Simulation summary

LiCa2AgF6 (R3) by DFT-r2SCAN → density 3.645 g/cm³, mean distance to the nearest neighbour 2.149 Å, lattice constant a 5.696 Å, lattice constant c 15.03 Å, mean distance from the F site to its 4 nearest neighbours 2.282 Å
Mo2CP (P6_3/mmc, no. 194) by DFT-r2SCAN → density 7.688 g/cm³, mean distance to the nearest neighbour 2.249 Å, lattice constant a 3.213 Å, lattice constant c 11.35 Å, mean distance from the Mo site to its 3 nearest neighbours 2.147 Å
ordered Cd0.5Hg0.5O (P4/mmm, no. 123) by DFT-r2SCAN → density 10.45 g/cm³, mean distance to the nearest neighbour 2.385 Å, mean distance from Cd to its 6 nearest neighbours 2.393 Å, mean distance from Hg to its 6 nearest neighbours 2.393 Å
BaGa2O4 (C2) by DFT-PBEsol → density 5.187 g/cm³, mean distance to the nearest neighbour 1.956 Å, lattice constant a 9.262 Å, lattice constant b 5.321 Å, lattice constant c 8.860 Å, β of the conventional cell 91.96 °
CuGe4S2Se3 (R3m, no. 160) by DFT-PBEsol → density 5.337 g/cm³, mean distance to the nearest neighbour 2.513 Å, lattice constant a 3.768 Å, mean distance from the Cu site to its 3 nearest neighbours 2.199 Å
AgGaSiSe4 (I-4, no. 82) by DFT-r2SCAN → density 4.984 g/cm³, mean distance to the nearest neighbour 2.364 Å, lattice constant a 5.811 Å, lattice constant c 10.29 Å, mean distance from the Ga site to its 4 nearest neighbours 2.432 Å [expt.: AgGaSiSe4 (orthorhombic): density 5.003 g/cm³ (180 K, calculated from X-ray cell)]
CdSiO3 (R-3) by DFT-r2SCAN → density 6.014 g/cm³, mean distance to the nearest neighbour 1.868 Å, lattice constant a 4.885 Å, lattice constant c 15.11 Å, mean distance from the Cd site to its 3 nearest neighbours 2.185 Å [expt.: CdSiO3 (rhombic): density 4.93 g/cm³]
SrS2 (Immm, no. 71) by DFT-HSE06 → density 3.143 g/cm³, mean distance to the nearest neighbour 2.416 Å, lattice constant a 5.236 Å, lattice constant b 5.329 Å, lattice constant c 5.746 Å, mean distance from the Sr site to its 8 nearest neighbours 3.076 Å
PbTiF6 (Fm-3m), +3% uniaxial strain along [001] by DFT-r2SCAN → density 3.701 g/cm³, mean distance to the nearest neighbour 1.947 Å, shortest distance from F to its first shell of neighbours 1.875 Å, longest distance from F to its first shell of neighbours 1.883 Å, mean transverse strain -0.278 %
BaSrAuAg (F-43m, no. 216) by DFT-r2SCAN → density 7.162 g/cm³, mean distance to the nearest neighbour 3.417 Å, lattice constant a 7.891 Å, mean distance from the Au site to its 8 nearest neighbours 3.417 Å
ordered Sn0.75Ge0.25Te (Pm, no. 6) by r2SCAN+rVV10 → density 6.233 g/cm³, mean distance to the nearest neighbour 2.882 Å, lattice constant a 4.772 Å, lattice constant b 4.338 Å, lattice constant c 12.09 Å, β of the conventional cell 90.33 °
LaIr2SiAs (I4mm, no. 107) by DFT-r2SCAN → density 11.54 g/cm³, mean distance to the nearest neighbour 2.570 Å, lattice constant a 4.137 Å, lattice constant c 10.53 Å, mean distance from the Ir site to its 4 nearest neighbours 2.464 Å